Pd4GeSi3 [Pm] | PET-OMat-S (machine-learned potential) | frequency of the lowest Γ-point optical mode (negative values denote imaginary frequencies) 81.74 cm-1